Computed values

[MACE-MPA-0 (machine-learned potential)] AlCu4Ti [#65] (remark: without LO-TO splitting): highest optical phonon frequency at Γ = 301 1/cm
[r2SCAN] SnMg2SrSi [#107]: wavenumber of the lowest-lying optical phonon at the Brillouin zone centre (negative if imaginary) = 79.94 1/cm
[r2SCAN] ordered RuCuZn1.5Cd0.5 [#69]: DOS within ~0.2 eV of EF = 0.379 states/eV per atom
[WC] Sn2InAg [#123]: DOS within ~0.2 eV of EF = 0.394 states/eV per atom, average vF = 9.662 10⁵ m/s
[PET-OMat-S (machine-learned potential)] niobium diphosphide [#12], +1% biaxial strain in the (001) plane, other dimensions held (remark: without LO-TO splitting): highest optical phonon frequency at Γ = 377 1/cm
[LAK] ordered CaHf0.5Zr0.5Sb2 [#10] (remark: doubtful: it includes the strain energy of another functional's geometry): E_f = -0.76 eV/atom
[r2SCAN] TaTiHf2N [#123]: volume per atom = 16.5 A^3/atom
[PBEsol+DMFT] L10 MnIr [#123], +5.4% shear strain between [110] and [001]: calculated E_gap = 0.00 eV